Computed values

Crystal	Space group	Method	Compression modulus [GPa]
GaAl4As4Sb	R3m	DFT-PBE	61
CsRbNi2Cl6	P-6m2	PET-OMat-S (machine-learned potential)	16
trigonal Nb₃W₂Mo	P3m1, No. 156	MACE-MPA-0 (machine-learned potential)	270
rhombohedral ordered YIn₀.₅Ga₀.₅O₃	R3, No. 146	MACE-MPA-0+D3(BJ) (machine-learned potential)	155
trigonal CoPtNi	P3m1, No. 156	EAM (force field)	187
trigonal Si₃GeSn₂	P3m1, No. 156	DFT-PBE	59
tetragonal ordered Zr₀.₅Ti₀.₅S	P4mm, No. 99	DFT-PBEsol	123
monoclinic thorium triselenide (ThSe₃)	P2₁/m, No. 11	r2SCAN+D3(BJ)	31
monoclinic ordered Cd₀.₅Hg₀.₅S₀.₅Te₀.₅	Cm, No. 8	PET-OMat-S (machine-learned potential)	38
cubic ordered Mg₀.₂₅Zn₀.₇₅Se	P4̄3m, No. 215	PET-MAD-S 1.6 (machine-learned potential)	57
Hf5CN4	I4/m	PET-OMAD-S (machine-learned potential)	262
rhombohedral ScBi₂AlO₆	R3, No. 146	DFT-PBEsol	122
tetragonal thallium gallium ditelluride (TlGaTe₂)	I4/mcm, No. 140	DFT-PBE	21
cubic ordered Mg₀.₅Zn₀.₅Sc₂O₄	F4̄3m, No. 216	SevenNet-l3i5 (machine-learned potential)	141
rhombohedral ordered ZrGe₀.₅Si₁.₅N₄	R3m, No. 160	PET-MAD-S 1.6 (machine-learned potential)	221
trigonal Zn₃SSeTe	P3m1, No. 156	DFT-PBE	55